{"compound": "hydroxylated monoclinic ZrO2(-111), with 4.5 bridging OH per nm²", "system": "surface Zr atom (bonded to 7 O, and to Cl of the adsorbate; 1.1 Å below the adsorbate-free surface's top heavy atom) beside reacted Si(nPr)Cl3 (split into C3H7Cl2Si (on O and Zr) and Cl (on Zr)), coverage 0.75 per nm²", "method": "HSE06 ΔSCF on r2SCAN+rVV10 geometries", "remark": "its lab check passed, but had no case like this; its calibration, in a metal, may not carry over; other products may be lower; less sure for a transition metal in a compound", "Zr 3d5/2 BE (vs. E_vac of the adsorbate-free surface, one-point calibration to experiment) [eV]": 186.44}
{"compound": "clean Si(001)-(2×1) with a single subsurface Ga dopant atom just under the site", "system": "reaction Si2H6(g) → Si2H5* + H* (dissociative adsorption) at the two atoms of one dimer (bare Si and bare Si), in-plane supercell area 2.36 nm²", "method": "r2SCAN+rVV10", "remark": "this method missed its lab check on barriers", "activation energy with respect to the adsorbed reactant [eV]": 0.10, "ETS relative to separated reactants [eV]": -0.49, "barrier for the reverse reaction [eV]": 2.04, "energetic span of the reaction path (largest rise from any state to a later one) [eV]": 0.10}